Simulation summary

C14 Laves phase TaFe₂ / PBEsol / density ρ 13.14 g/cm^3 / decomposition energy (negative if stable) -62 meV per atom / DOS at the Fermi level 0.90 per eV per atom
RuNb₂O₆ in P2₁2₁2₁ / r2SCAN / calculated band gap Eg 1.45 eV